- Cs8Mg3Hg(SeO4)8·24H2O [P-1, No. 2]: r2SCAN meta-GGA heat of formation -1.2 eV/atom
- RhTi7C16O48 [P-1, No. 2]: r2SCAN meta-GGA average volume per atom 11 Å3/atom
- ordered BeSnAs0.5P1.5 [C2, No. 5], substitutional Bi on the Sn site (BiSn): the study of a defect (r2SCAN, along one configuration coordinate) FWHM of the defect emission band at room temperature 0.23 eV, defect Huang-Rhys factor S 4.1
- NiNa2P2 [Cmcm, No. 63]: r2SCAN meta-GGA average volume per atom 19 Å3/atom
- In2PtSr [Cmcm, No. 63]: r2SCAN+rVV10 net magnetization 0.0 Bohr magnetons per atom
- Sr3Ir2O7 [P2/c]: r2SCAN meta-GGA mass density 7.94 g cm⁻³, energy relative to competing phases 31 meV per atom, cohesive energy 5.32 eV/atom
- SnCu4Nb [F-43m, No. 216], nonmagnetic calculation: r2SCAN meta-GGA theoretical energy band gap 0.0 eV
- ThNCl [P4/nmm, No. 129], (001)-oriented surface: the study of adsorption in HSE06+D4 (starting from r2SCAN+rVV10's structures) ΔE_ads of H (HSE06-D4) 2.15 eV
- GdNaGeO4 [Pnma, No. 62]: r2SCAN meta-GGA G-modulus 44 GPa, elastic modulus 113 GPa
- NbLiK2O4 [P21/c, No. 14]: HSE06 hybrid DFT net magnetization 0.0 Bohr magnetons per atom
- HfSn7O40S8 [P-1, No. 2]: r2SCANh average volume per atom 13 Å3/atom
- K2ZnSiTe4 [I-42m], (100) surface: r2SCAN+rVV10 γ_surf 0.3 J m⁻²